θ-Al₂Cu (I4/mcm, tetragonal), copper-site lithium (Li_Cu), 1 in every 8 substituted by DFT-r2SCAN => DOS near EF (about ±0.4 eV) 0.325 states/eV per atom